{"compound": "V2N", "space_group": "P-31m", "system": "dissolved Sb, rich limits set by the pure elements or spontaneous vacancies, ignoring other compounds", "method": "r2SCAN", "remark": "this method missed its lab check; this route is in doubt", "activation energy for V-vacancy-mediated diffusion at equilibrium under V-rich conditions, referenced to the most stable site [eV]": 4.74, "equilibrium activation energy for diffusion by the V vacancy mechanism, relative to its most stable site (N-rich limit) [eV]": 3.10}